{"formula": "bond scission in Ta(NH)Cl₂* to give TaCl₂* and NH* on the N-terminated ε-TaN(10-11) slab", "xc": "rev-vdW-DF2", "remark": "this method puts whole depositions too far uphill", "reaction energy for separately adsorbed reactants and products [eV]": 0.43}